Calculated properties

We ran G0W0@ωB97X-D3(BJ)//ωB97X-D3(BJ) on gaseous Ta(O)H (name: hydridooxotantalum) (remark: not checked against measurements; a ground state's spin is unsure) and found that its vertical ionization energy from occupied level 1 (counted from the HOMO, degenerate levels as one) is 7.8 eV, its vertical ionization energy from occupied level 2 (counted from the HOMO, degenerate levels as one) is 8.1 eV, its vertical ionization energy from occupied level 3 (counted from the HOMO, degenerate levels as one) is 11.1 eV, its vertical ionization energy from occupied level 4 (counted from the HOMO, degenerate levels as one) is 11.5 eV, its vertical ionization energy from occupied level 5 (counted from the HOMO, degenerate levels as one) is 12.2 eV and its vertical ionization energy from occupied level 6 (counted from the HOMO, degenerate levels as one) is 12.4 eV.

We ran G0W0@ωB97X-D3(BJ)//ωB97X-D3(BJ) on gaseous ZnH(NH2) (name: amidohydridozinc) and found that its vertical ionization energy from occupied level 1 (counted from the HOMO, degenerate levels as one) is 9.3 eV.

We ran G0W0@ωB97X-D3(BJ)//ωB97X-D3(BJ) on gaseous CoH2Cl (name: chlorodihydridocobalt) (remark: not checked against measurements; a ground state's spin is unsure; a species has a lower, rearranged form) and found that its vertical ionization energy from occupied level 1 (counted from the HOMO, degenerate levels as one) is 10.1 eV, its vertical ionization energy from occupied level 2 (counted from the HOMO, degenerate levels as one) is 10.2 eV, its vertical ionization energy from occupied level 3 (counted from the HOMO, degenerate levels as one) is 11.8 eV, its vertical ionization energy from occupied level 4 (counted from the HOMO, degenerate levels as one) is 11.9 eV, its vertical ionization energy from occupied level 5 (counted from the HOMO, degenerate levels as one) is 12.0 eV and its vertical ionization energy from occupied level 6 (counted from the HOMO, degenerate levels as one) is 12.6 eV.

When gaseous GeHI2 (name: diiodogermyl radical) is calculated with G0W0@ωB97X-D3(BJ)//ωB97X-D3(BJ) (remark: not checked against measurements), the vertical ionization energy from occupied level 1 (counted from the HOMO, degenerate levels as one) is 8.6 eV, the vertical ionization energy from occupied level 2 (counted from the HOMO, degenerate levels as one) is 9.8 eV, the vertical ionization energy from occupied level 3 (counted from the HOMO, degenerate levels as one) is 10.2 eV, the vertical ionization energy from occupied level 4 (counted from the HOMO, degenerate levels as one) is 10.6 eV, the vertical ionization energy from occupied level 5 (counted from the HOMO, degenerate levels as one) is 11.1 eV and the vertical ionization energy from occupied level 6 (counted from the HOMO, degenerate levels as one) is 11.7 eV.

We ran G0W0@ωB97X-D3(BJ)//ωB97X-D3(BJ) on gaseous Fe(CO) (name: carbonyliron) (remark: not checked against measurements; a ground state's spin is unsure) and found that its vertical ionization energy from occupied level 1 (counted from the HOMO, degenerate levels as one) is 6.6 eV, its vertical ionization energy from occupied level 2 (counted from the HOMO, degenerate levels as one) is 7.7 eV, its vertical ionization energy from occupied level 3 (counted from the HOMO, degenerate levels as one) is 10.2 eV, its vertical ionization energy from occupied level 4 (counted from the HOMO, degenerate levels as one) is 10.2 eV, its vertical ionization energy from occupied level 5 (counted from the HOMO, degenerate levels as one) is 11.6 eV and its vertical ionization energy from occupied level 6 (counted from the HOMO, degenerate levels as one) is 15.6 eV.

When gaseous SrMe (name: methylstrontium) is calculated with G0W0@ωB97X-D3(BJ)//ωB97X-D3(BJ) (remark: not checked against measurements), the vertical ionization energy from occupied level 1 (counted from the HOMO, degenerate levels as one) is 5.4 eV, the vertical ionization energy from occupied level 2 (counted from the HOMO, degenerate levels as one) is 7.6 eV, the vertical ionization energy from occupied level 3 (counted from the HOMO, degenerate levels as one) is 7.9 eV, the vertical ionization energy from occupied level 4 (counted from the HOMO, degenerate levels as one) is 12.0 eV and the vertical ionization energy from occupied level 5 (counted from the HOMO, degenerate levels as one) is 19.9 eV.

We ran G0W0@ωB97X-D3(BJ)//ωB97X-D3(BJ) on gaseous HfCpBr3 (name: tribromo(cyclopentadienyl)hafnium) (remark: not checked against measurements) and found that its vertical ionization energy from occupied level 1 (counted from the HOMO, degenerate levels as one) is 9.7 eV, its vertical ionization energy from occupied level 2 (counted from the HOMO, degenerate levels as one) is 10.2 eV, its vertical ionization energy from occupied level 3 (counted from the HOMO, degenerate levels as one) is 10.9 eV, its vertical ionization energy from occupied level 4 (counted from the HOMO, degenerate levels as one) is 11.1 eV, its vertical ionization energy from occupied level 5 (counted from the HOMO, degenerate levels as one) is 11.3 eV and its vertical ionization energy from occupied level 6 (counted from the HOMO, degenerate levels as one) is 11.7 eV.

When gaseous CrOBr3 (name: tribromooxochromium) is calculated with G0W0@ωB97X-D3(BJ)//ωB97X-D3(BJ) (remark: not checked against measurements), the vertical ionization energy from occupied level 1 (counted from the HOMO, degenerate levels as one) is 10.2 eV, the vertical ionization energy from occupied level 2 (counted from the HOMO, degenerate levels as one) is 10.5 eV, the vertical ionization energy from occupied level 3 (counted from the HOMO, degenerate levels as one) is 10.6 eV, the vertical ionization energy from occupied level 4 (counted from the HOMO, degenerate levels as one) is 10.8 eV, the vertical ionization energy from occupied level 5 (counted from the HOMO, degenerate levels as one) is 11.1 eV and the vertical ionization energy from occupied level 6 (counted from the HOMO, degenerate levels as one) is 12.0 eV.

We ran G0W0@ωB97X-D3(BJ)//ωB97X-D3(BJ) on gaseous InCl2(NMe2) (name: dichloro(dimethylamido)indium) and found that its vertical ionization energy from occupied level 1 (counted from the HOMO, degenerate levels as one) is 8.8 eV.

We ran G0W0@ωB97X-D3(BJ)//ωB97X-D3(BJ) on gaseous YMe3 (name: trimethylyttrium) (remark: not checked against measurements) and found that its vertical ionization energy from occupied level 1 (counted from the HOMO, degenerate levels as one) is 8.6 eV, its vertical ionization energy from occupied level 2 (counted from the HOMO, degenerate levels as one) is 9.4 eV, its vertical ionization energy from occupied level 3 (counted from the HOMO, degenerate levels as one) is 12.9 eV, its vertical ionization energy from occupied level 4 (counted from the HOMO, degenerate levels as one) is 13.1 eV, its vertical ionization energy from occupied level 5 (counted from the HOMO, degenerate levels as one) is 20.8 eV and its vertical ionization energy from occupied level 6 (counted from the HOMO, degenerate levels as one) is 31.9 eV.

We ran G0W0@ωB97X-D3(BJ)//ωB97X-D3(BJ) on gaseous Pd(CO)4 (name: tetracarbonylpalladium) (remark: not checked against measurements) and found that its vertical ionization energy from occupied level 1 (counted from the HOMO, degenerate levels as one) is 8.9 eV, its vertical ionization energy from occupied level 2 (counted from the HOMO, degenerate levels as one) is 10.6 eV, its vertical ionization energy from occupied level 3 (counted from the HOMO, degenerate levels as one) is 15.4 eV, its vertical ionization energy from occupied level 4 (counted from the HOMO, degenerate levels as one) is 16.2 eV, its vertical ionization energy from occupied level 5 (counted from the HOMO, degenerate levels as one) is 16.4 eV and its vertical ionization energy from occupied level 6 (counted from the HOMO, degenerate levels as one) is 19.4 eV.

When gaseous Zr(OMe)4(NCMe) (name: (acetonitrile)tetramethoxozirconium) is calculated with G0W0@ωB97X-D3(BJ)//ωB97X-D3(BJ) (remark: not checked against measurements), the vertical ionization energy from occupied level 1 (counted from the HOMO, degenerate levels as one) is 9.3 eV, the vertical ionization energy from occupied level 2 (counted from the HOMO, degenerate levels as one) is 9.5 eV, the vertical ionization energy from occupied level 3 (counted from the HOMO, degenerate levels as one) is 10.0 eV, the vertical ionization energy from occupied level 4 (counted from the HOMO, degenerate levels as one) is 10.5 eV, the vertical ionization energy from occupied level 5 (counted from the HOMO, degenerate levels as one) is 13.3 eV and the vertical ionization energy from occupied level 6 (counted from the HOMO, degenerate levels as one) is 14.0 eV.

When gaseous Ta(vinyl)Cl4 (name: tetrachloro(vinyl)tantalum) is calculated with G0W0@ωB97X-D3(BJ)//ωB97X-D3(BJ) (remark: not checked against measurements), the vertical ionization energy from occupied level 1 (counted from the HOMO, degenerate levels as one) is 10.6 eV, the vertical ionization energy from occupied level 2 (counted from the HOMO, degenerate levels as one) is 11.2 eV, the vertical ionization energy from occupied level 3 (counted from the HOMO, degenerate levels as one) is 11.7 eV, the vertical ionization energy from occupied level 4 (counted from the HOMO, degenerate levels as one) is 12.0 eV, the vertical ionization energy from occupied level 5 (counted from the HOMO, degenerate levels as one) is 12.5 eV and the vertical ionization energy from occupied level 6 (counted from the HOMO, degenerate levels as one) is 12.7 eV.

We ran G0W0@ωB97X-D3(BJ)//ωB97X-D3(BJ) on gaseous HCOOH (name: formic acid) and found that its vertical ionization energy from occupied level 1 (counted from the HOMO, degenerate levels as one) is 11.6 eV, its vertical ionization energy from occupied level 2 (counted from the HOMO, degenerate levels as one) is 12.7 eV, its vertical ionization energy from occupied level 3 (counted from the HOMO, degenerate levels as one) is 15.1 eV, its vertical ionization energy from occupied level 4 (counted from the HOMO, degenerate levels as one) is 16.1 eV, its vertical ionization energy from occupied level 5 (counted from the HOMO, degenerate levels as one) is 17.4 eV and its vertical ionization energy from occupied level 6 (counted from the HOMO, degenerate levels as one) is 18.3 eV.

We ran G0W0@ωB97X-D3(BJ)//ωB97X-D3(BJ) on gaseous TaBr4 (name: tantalum tetrabromide) (remark: not checked against measurements) and found that its vertical ionization energy from occupied level 1 (counted from the HOMO, degenerate levels as one) is 7.2 eV, its vertical ionization energy from occupied level 2 (counted from the HOMO, degenerate levels as one) is 10.9 eV, its vertical ionization energy from occupied level 3 (counted from the HOMO, degenerate levels as one) is 11.8 eV, its vertical ionization energy from occupied level 4 (counted from the HOMO, degenerate levels as one) is 11.9 eV, its vertical ionization energy from occupied level 5 (counted from the HOMO, degenerate levels as one) is 12.4 eV and its vertical ionization energy from occupied level 6 (counted from the HOMO, degenerate levels as one) is 12.4 eV.

We ran G0W0@ωB97X-D3(BJ)//ωB97X-D3(BJ) on gaseous B(CF3)2 (name: bis(trifluoromethyl)boron) (remark: not checked against measurements) and found that its vertical ionization energy from occupied level 1 (counted from the HOMO, degenerate levels as one) is 10.8 eV, its vertical ionization energy from occupied level 2 (counted from the HOMO, degenerate levels as one) is 13.8 eV, its vertical ionization energy from occupied level 3 (counted from the HOMO, degenerate levels as one) is 15.3 eV, its vertical ionization energy from occupied level 4 (counted from the HOMO, degenerate levels as one) is 15.8 eV, its vertical ionization energy from occupied level 5 (counted from the HOMO, degenerate levels as one) is 15.8 eV and its vertical ionization energy from occupied level 6 (counted from the HOMO, degenerate levels as one) is 16.4 eV.

When gaseous LuCl2 (name: lutetium dichloride) is calculated with G0W0@ωB97X-D3(BJ)//ωB97X-D3(BJ) (remark: not checked against measurements), the vertical ionization energy from occupied level 1 (counted from the HOMO, degenerate levels as one) is 7.3 eV, the vertical ionization energy from occupied level 2 (counted from the HOMO, degenerate levels as one) is 11.6 eV, the vertical ionization energy from occupied level 3 (counted from the HOMO, degenerate levels as one) is 11.8 eV, the vertical ionization energy from occupied level 4 (counted from the HOMO, degenerate levels as one) is 12.2 eV, the vertical ionization energy from occupied level 5 (counted from the HOMO, degenerate levels as one) is 13.0 eV and the vertical ionization energy from occupied level 6 (counted from the HOMO, degenerate levels as one) is 17.3 eV.

When gaseous Co(OAc)2 (name: bis(acetato)cobalt) is calculated with G0W0@ωB97X-D3(BJ)//ωB97X-D3(BJ) (remark: not checked against measurements), the vertical ionization energy from occupied level 1 (counted from the HOMO, degenerate levels as one) is 10.2 eV, the vertical ionization energy from occupied level 2 (counted from the HOMO, degenerate levels as one) is 10.5 eV, the vertical ionization energy from occupied level 3 (counted from the HOMO, degenerate levels as one) is 10.5 eV, the vertical ionization energy from occupied level 4 (counted from the HOMO, degenerate levels as one) is 11.3 eV, the vertical ionization energy from occupied level 5 (counted from the HOMO, degenerate levels as one) is 11.4 eV and the vertical ionization energy from occupied level 6 (counted from the HOMO, degenerate levels as one) is 11.6 eV.

When gaseous Ta(OH)2 (name: dihydroxotantalum) is calculated with G0W0@ωB97X-D3(BJ)//ωB97X-D3(BJ) (remark: not checked against measurements; a ground state's spin is unsure), the vertical ionization energy from occupied level 1 (counted from the HOMO, degenerate levels as one) is 6.8 eV, the vertical ionization energy from occupied level 2 (counted from the HOMO, degenerate levels as one) is 7.4 eV, the vertical ionization energy from occupied level 3 (counted from the HOMO, degenerate levels as one) is 7.6 eV, the vertical ionization energy from occupied level 4 (counted from the HOMO, degenerate levels as one) is 12.3 eV, the vertical ionization energy from occupied level 5 (counted from the HOMO, degenerate levels as one) is 13.0 eV and the vertical ionization energy from occupied level 6 (counted from the HOMO, degenerate levels as one) is 16.4 eV.

When gaseous SiF3Cl (name: chlorotrifluorosilane) is calculated with G0W0@ωB97X-D3(BJ)//ωB97X-D3(BJ), the vertical ionization energy from occupied level 1 (counted from the HOMO, degenerate levels as one) is 13.4 eV, the vertical ionization energy from occupied level 2 (counted from the HOMO, degenerate levels as one) is 15.4 eV, the vertical ionization energy from occupied level 3 (counted from the HOMO, degenerate levels as one) is 16.2 eV, the vertical ionization energy from occupied level 4 (counted from the HOMO, degenerate levels as one) is 16.8 eV, the vertical ionization energy from occupied level 5 (counted from the HOMO, degenerate levels as one) is 17.4 eV and the vertical ionization energy from occupied level 6 (counted from the HOMO, degenerate levels as one) is 18.2 eV.

When gaseous MgEt(OH) (name: ethyl(hydroxo)magnesium) is calculated with G0W0@ωB97X-D3(BJ)//ωB97X-D3(BJ), the vertical ionization energy from occupied level 1 (counted from the HOMO, degenerate levels as one) is 9.1 eV.

When gaseous IrCp(CO)(PH3) (name: carbonyl(cyclopentadienyl)(phosphine)iridium) is calculated with G0W0@ωB97X-D3(BJ)//ωB97X-D3(BJ) (remark: not checked against measurements), the vertical ionization energy from occupied level 1 (counted from the HOMO, degenerate levels as one) is 6.9 eV, the vertical ionization energy from occupied level 2 (counted from the HOMO, degenerate levels as one) is 7.7 eV, the vertical ionization energy from occupied level 3 (counted from the HOMO, degenerate levels as one) is 8.5 eV, the vertical ionization energy from occupied level 4 (counted from the HOMO, degenerate levels as one) is 9.4 eV, the vertical ionization energy from occupied level 5 (counted from the HOMO, degenerate levels as one) is 9.6 eV and the vertical ionization energy from occupied level 6 (counted from the HOMO, degenerate levels as one) is 10.3 eV.

When gaseous ZrCl3(NiPr2) (name: trichloro(diisopropylamido)zirconium) is calculated with G0W0@ωB97X-D3(BJ)//ωB97X-D3(BJ) (remark: not checked against measurements), the vertical ionization energy from occupied level 1 (counted from the HOMO, degenerate levels as one) is 9.2 eV, the vertical ionization energy from occupied level 2 (counted from the HOMO, degenerate levels as one) is 11.2 eV, the vertical ionization energy from occupied level 3 (counted from the HOMO, degenerate levels as one) is 11.4 eV, the vertical ionization energy from occupied level 4 (counted from the HOMO, degenerate levels as one) is 11.6 eV, the vertical ionization energy from occupied level 5 (counted from the HOMO, degenerate levels as one) is 11.8 eV and the vertical ionization energy from occupied level 6 (counted from the HOMO, degenerate levels as one) is 12.2 eV.

When gaseous GaMe2(OAc) (name: (acetato)dimethylgallium) is calculated with G0W0@ωB97X-D3(BJ)//ωB97X-D3(BJ), the vertical ionization energy from occupied level 1 (counted from the HOMO, degenerate levels as one) is 10.1 eV.